Task: estimate the DFT-r2SCAN result for Ni–Zr–Si glass (58 at.% Ni, 35 at.% Zr and 7 at.% Si) (remark: a learned potential made the glass; the density missed its lab check).
Answer: Young's modulus 97.979 GPa, mean coordination by solid-angle shells 11.840 and mean bond length by solid-angle shells 2.734 Å